| crystal | space group | theory | remark | result |
|---|---|---|---|---|
| monolayer ZrSeS stacked on monolayer GaSe | - | r2SCAN+rVV10 with HSE06 band edges | - | conduction band offset E_c(ZrSeS) − E_c(GaSe) -1.48 eV |
| ZnCdSe (Zn content 43.75%)/Zn0.4375Cd0.3125Mg0.25Se0.5625Te0.4375 heterojunction on InP(001) | - | HSE06 + SOC | - | conduction band offset E_c(Zn0.4375Cd0.3125Mg0.25Se0.5625Te0.4375) − E_c(Zn0.4375Cd0.5625Se) 0.559 eV; valence band offset E_v(Zn0.4375Cd0.5625Se) − E_v(Zn0.4375Cd0.3125Mg0.25Se0.5625Te0.4375) -0.479 eV; theoretical band gap of Zn0.4375Cd0.5625Se 1.68 eV; theoretical band gap of Zn0.4375Cd0.3125Mg0.25Se0.5625Te0.4375 1.76 eV |
| InP(100) covered by LaPt2(100) | - | r2SCAN+rVV10 | this method failed a lab check: work of separation | ideal work of separation (W_sep) 2.12 J m-2 |
| CaLaAg4 | Imm2 | r2SCAN | - | E_form -0.29 eV/atom |